{"compound": "rhombohedral Ba3O9W2", "space_group": "R-3m", "system": "Ba vacancy, site 6c at 0 0 0.21", "method": "r2SCAN with HSE06 band edges", "remark": "further charges may be stable; By its imaginary polar vibration the perfect crystal would distort at 0 K, and these numbers are for the undistorted form", "number of unpaired electrons in the +2 charge state": 2, "number of unpaired electrons in the -2 charge state": 0.00}
{"compound": "cubic AsPPt", "space_group": "P2_13", "system": "(100) surface plane, terminated by AsP over Pt, from the bulk band edges", "method": "r2SCAN", "electron affinity (EA) [eV]": 4.76}
{"compound": "4H-carborundum", "system": "N at an interstitial site", "method": "r2SCAN", "remark": "N_i can rearrange into a lower defect", "E(2+/+) - E_VBM [eV]": -0.16, "E(+/0) - E_VBM [eV]": 0.57, "E(0/-) - E_VBM [eV]": 1.71}
{"compound": "YRhIr", "space_group": "Imma", "system": "(001) surface, ending in 2 Rh over Y", "method": "r2SCAN", "work function φ [eV]": 4.18}
{"compound": "monoclinic Cs2Fe2K4O5", "space_group": "C2/m", "system": "(11-1) surface plane, terminated by Cs over K, from the bulk band edges", "method": "r2SCAN+U", "ionization potential (IP) [eV]": 2.07}
{"compound": "monoclinic ZrO2", "space_group": "P21/c", "system": "interstitial Ta", "method": "HSE06", "remark": "further charges may be stable", "E(5+/4+) - E_VBM [eV]": 2.24, "E_CBM - E(5+/4+) [eV]": 3.02, "E(4+/3+) - E_VBM [eV]": 3.04, "E_CBM - E(4+/3+) [eV]": 2.21, "E(3+/2+) - E_VBM [eV]": 3.36, "E_CBM - E(3+/2+) [eV]": 1.89}
{"compound": "double perovskite InO6OsSr2", "system": "(001) surface plane, terminated by O over 2 Sr, from the bulk band edges", "method": "HSE06", "ionization potential (IP) [eV]": 3.73}
{"compound": "NiAs-type MnSb", "space_group": "P63/mmc", "system": "(0001) surface, ending in half a plane of Sb over Mn", "method": "r2SCAN", "surface energy σ [J m-2]": 0.94}
{"compound": "monoclinic Ba3P4Sn2", "space_group": "P2_1/c", "system": "neutral P vacancy, site 4e at 0.49 0.2 0.79, P-rich", "method": "r2SCAN+rVV10", "defect formation enthalpy ΔH_f [eV]": 1.58}
{"compound": "trigonal CNb10Si6", "space_group": "P-31m", "system": "(10-10) surface plane, terminated by 2 Si over 2 Nb", "method": "r2SCAN", "surface energy σ [J m-2]": 2.34}
{"compound": "orthorhombic BNNb2", "space_group": "Cmcm", "system": "(110) surface plane, terminated by Nb over N, Nb and B", "method": "r2SCAN", "work function φ [eV]": 3.28}
{"compound": "Ga2SnO4", "space_group": "Ama2", "system": "(010) surface, ending in half a plane of O over Sn, from the bulk band edges", "method": "r2SCAN", "ionization potential (IP) [eV]": 7.12}